{"compound": "γ-SeO2", "space_group": "Pmc21", "method": "r2SCAN+rVV10", "crystallographic density Dx [g/cm3]": 4.42, "formation energy with respect to competing phases [meV/atom]": -193, "E_coh per atom [eV per atom]": 3.55, "lab value": "SeO2 (downeyite, P42/mbc): density 4.15 g/cm³"}
{"compound": "MgScTe2", "space_group": "Pmma, orthorhombic", "method": "r²SCAN", "magnetization M [μ_B/atom]": 0.00}
{"compound": "Mg4CuAg3Sb4(001) surface", "space_group": "I-4c2, tetragonal", "method": "r2SCAN+rVV10", "surface energy σ [J/m2]": 0.61}
{"compound": "MgSi(BO3)2", "space_group": "R-3", "method": "HSE", "calculated Eg^dir [eV]": 8.05}
{"compound": "NaW(O2)F5", "space_group": "Fmm2", "system": "(010) surface", "method": "r2SCAN+U+rVV10", "ionization potential (IP) [eV]": 7.79}
{"compound": "brookite TiO2", "space_group": "Pbca", "method": "HSE06, on the structure from r2SCAN", "ion-clamped dielectric constant from the HSE06 hybrid functional": 5.59, "lab value": "TiO2 (rutile, P42/mnm): electronic permittivity 7.37 (weighted mean over directions)"}
{"compound": "Cu2CdSiS4", "space_group": "P-42m, tetragonal", "method": "HSE", "calculated bandgap energy [eV]": 2.01, "lab value": "Cu2CdSiS4 (orthorhombic, Pmn21): band gap 2.45 eV"}
{"compound": "(SF3)(BF4)", "space_group": "Cc, monoclinic", "method": "HSE06+D3", "heat of formation [eV per atom]": -2.30, "lab value": "(SF3)(BF4) (phase not stated): formation enthalpy -2025 kJ/mol (298 K)"}
{"compound": "Ca2ZrSnN4(01-18) surface", "space_group": "R-3m, rhombohedral", "method": "r2SCAN+rVV10", "ionization potential (IP) [eV]": 3.74}
{"compound": "ZnSi3ON4", "space_group": "C2/m", "system": "temperature: 300, grain: 20", "method": "r²SCAN", "κL along the highest-κ direction at 300 K (r2SCAN, BTE) [W/(m·K)]": 48.24, "Tr(κL)/3 of the isotopically pure material at 300 K (BTE, r2SCAN functional) [W/(m·K)]": 35.20, "4-phonon to total scattering rate ratio for heat-carrying modes (phonon BTE, r2SCAN, 300 K) [%]": 6.9, "phonon MFP at 50% of cumulative κL at 300 K from the Boltzmann transport equation with r2SCAN [nm]": 198.3, "BTE-calculated LTC along the a axis at 300 K using r2SCAN [W/(m·K)]": 20.74, "b-axis lattice thermal conductivity at 300 K from the Boltzmann transport equation with r2SCAN [W/(m·K)]": 48.24}
{"compound": "MgHfAgB3", "space_group": "P-3m1", "method": "r²SCAN", "intrinsic resistivity at 300 K [μΩ cm]": 11.4}
{"compound": "HfTaN", "space_group": "P4/nmm, tetragonal", "method": "the bands' velocities (r2SCAN, with PBEsol's spin-orbit correction)", "Drude plasma frequency from r2SCAN, SOC-corrected where applicable [eV]": 4.80}